Task: estimate the PBEsol result for LaPtAl (001) (space group Pnma) (3.9 Å thick layer).
Answer: work function 2.4 eV

Q: What does HISS give for a thin film exposing the (001) face of Co₂PtNi₂ (t_film ≈ 8 Å, surface ∥ parent {110}_tet, Fe replacing the outermost Co)?
A: The work function is 3.5 eV.